Calculated properties

hydroxylated monoclinic HfO$_{2}$(-111) surface (2.3 terminal OH/nm², 2.3 bridging OH/nm²), Cl atom (in C10H10ClHf; bonded to Hf, and to Hf of the surface) of the adsorbed product of the step O-H* + HfCp2Cl2 → O-Hf(C5H5)2Cl* + HCl, coverage 0.76 per nm²
functional: r2SCAN on r2SCAN+rVV10 geometries
remark: the product may have lower forms
Bader effective charge of chlorine in the ground state: -0.69 e
Q$_{Bader}$ of Cl (final state, incl. core-hole charge): 0.02 e
increase in the adsorbate's Bader electron population with the core hole (an overestimate of the charge transfer): 0.15

bare Ru(0001), Cl atom (bonded to 3 Ru of the surface) of reacted ClF3 (split into Cl (on Ru) and 3 × F (on Ru)), coverage 0.99 per nm²
functional: r2SCAN on r2SCAN+rVV10 geometries
remark: other products may be lower
Bader effective charge of chlorine in the ground state: -0.45 e
Q$_{Bader}$ of Cl (final state, incl. core-hole charge): -0.02 e
increase in the adsorbate's Bader electron population with the core hole (an overestimate of the charge transfer): 0.59

clean Ir(111) surface, Cl atom (in ClMoO2; bonded to Mo) of the adsorbed product of the step MoO2Cl2 → MoO2Cl* + Cl*, coverage 0.98 per nm²
functional: r2SCAN on r2SCAN+rVV10 geometries
remark: the product may have lower forms
Bader effective charge of chlorine in the ground state: -0.49 e
Q$_{Bader}$ of Cl (final state, incl. core-hole charge): 0.05 e
increase in the adsorbate's Bader electron population with the core hole (an overestimate of the charge transfer): 0.74

Mo(110), with half a layer of O in threefold hollows (2×1), Cl atom (in Cl2Ti; bonded to Ti, and to Mo of the surface) of reacted TiCl4 (split into Cl2Ti (on Mo and O) and 2 × Cl (on Mo)), coverage 0.89 per nm²
functional: r2SCAN on r2SCAN+rVV10 geometries
remark: other products may be lower
Bader effective charge of chlorine in the ground state: -0.60 e
Q$_{Bader}$ of Cl (final state, incl. core-hole charge): -0.04 e
increase in the adsorbate's Bader electron population with the core hole (an overestimate of the charge transfer): 0.60

α-cristobalite SiO$_{2}$(101) surface with 2.4 OSi(CH3)3 and 2.4 OH groups per nm², Cl atom (bonded to C of the surface; accepting an H bond from O) of reacted ClF3 (split into CH3Cl (with CH3 from the slab, with no bond to the surface), CH3F (with CH3 from the slab, with no bond to the surface) and 2 × F (on Si)), coverage 0.61 per nm²
functional: r2SCAN on r2SCAN+rVV10 geometries
remark: one of several forms of this termination; other products may be lower
Bader effective charge of chlorine in the ground state: -0.30 e
Q$_{Bader}$ of Cl (final state, incl. core-hole charge): 0.26 e
increase in the adsorbate's Bader electron population with the core hole (an overestimate of the charge transfer): 0.44